Calculated properties

When a germanium substitutional on arsenic in Sc$_{8}$CAs$_{3}$S$_{3}$ (space group R-3m) (sublattice concentration 1/6) is calculated with vdW-DF-cx (remark: doubtful: it includes the strain energy of another functional's geometry), the substitution energy E$_{sub}$ is 1.34 eV.
When a titanium substitutional on hafnium in Hf-Zr compound Hf$_{2}$Zr$_{7}$ (space group P-62m) (sublattice concentration 1/6) is calculated with HSE06, the substitution energy E$_{sub}$ is 0.08 eV.
We ran PBEsol on a hafnium substitutional on molybdenum in A15 SnMo$_{3}$ (space group Pm-3n) (sublattice concentration 1/24) and found that its substitution energy E$_{sub}$ is -0.69 eV.
We ran GAM on a copper substitutional on aluminum in Ta-Co-Al compound TaCo$_{2}$Al (space group Fm-3m) (sublattice concentration 1/8) (remark: doubtful: it includes the strain energy of another functional's geometry) and found that its substitution energy E$_{sub}$ is 1.75 eV.
We ran r2SCAN on Ru substituting for Ag in AgAlS2 (space group P3m1) (1 in 9) (remark: doubtful: it includes the strain energy of another functional's geometry) and found that its substitution energy E$_{sub}$ is 2.36 eV.
We ran HSE06+D3(BJ) on an iodine substitutional on selenium in Mo$_{3}$TaS$_{6}$Se$_{2}$ (space group P-6m2) (sublattice concentration 1/8) and found that its substitution energy E$_{sub}$ is 0.16 eV.
When a sulfur substitutional on chlorine in Ag$_{2}$ClBr (space group I-42d) (sublattice concentration 1/8) is calculated with PBEsol, the substitution energy E$_{sub}$ is 1.16 eV.
When Cu substituting for Au in A15 Ta3Au (space group Pm-3n) (1 in 8) is calculated with r2SCAN+SOC (remark: doubtful: it includes the strain energy of another functional's geometry), the substitution energy E$_{sub}$ is 0.68 eV.
We ran HSE06 on In substituting for Mn (6-fold site) in Mn2HfSnO6 (space group R3) (1 in 8) (remark: doubtful: it includes the strain energy of another functional's geometry) and found that its substitution energy E$_{sub}$ is 3.15 eV.
We ran MACE-MPA-0+D3(BJ) (machine-learned potential) on a bismuth substitutional on indium in wurtzite indium arsenide (space group P6$_{3}$mc) (sublattice concentration 1/18) and found that its substitution energy E$_{sub}$ is 1.27 eV.
We ran HSE06 on Cu substituting for Zn (site 1 of 6) in Mg2Zn6S7Se (space group Cm) (1 in 12) (remark: doubtful: it includes the strain energy of another functional's geometry) and found that its substitution energy E$_{sub}$ is 2.34 eV.
We ran SevenNet-l3i5 (machine-learned potential) on an indium substitutional on germanium (site 6 of 8) in Ge$_{4}$Si$_{3}$ (space group Cm) (sublattice concentration 1/24) and found that its substitution energy E$_{sub}$ is 0.67 eV.
We ran MACE-MPA-0 (machine-learned potential) on a bismuth substitutional on tellurium (site 2 of 2) in SnZnAg$_{2}$STe$_{3}$ (space group Cm) (sublattice concentration 1/12) and found that its substitution energy E$_{sub}$ is 0.89 eV.
When Sn substituting for Al in BeAl2SiN4 (space group I-42m) (1 in 16) is calculated with PBEsol, the substitution energy E$_{sub}$ is 5.51 eV.
We ran WC on a silver substitutional on aluminum in D019 trititanium aluminide (sublattice concentration 1/6) (remark: doubtful: it includes the strain energy of another functional's geometry) and found that its substitution energy E$_{sub}$ is 1.46 eV.
We ran PBEsol on an iron substitutional on titanium in B11 AuTi (space group P4/nmm) (sublattice concentration 1/16) and found that its substitution energy E$_{sub}$ is 1.60 eV.